Mg2CrN3 (C2/c) / r²SCAN / Debye characteristic temperature from elastic data: 690.9 K